DFT results

DFT-PBEsol predicts that Mg2CdAsP (P-4m2) (m/n superlattice, m = 4, n = 4) has a volume of 20.3 Å3/atom.
PBE+U predicts that ordered Ba0.5Sr0.5MnO3 (P-3m1) (m/n superlattice, m = 2, n = 2) (remark: not the ground state) has a maximum local spin moment of 3.011 μB.